Formula  Space group  Functional  Computed energy band gap [eV]
Sc4NBr3Cl2  #12  r²SCAN  0.0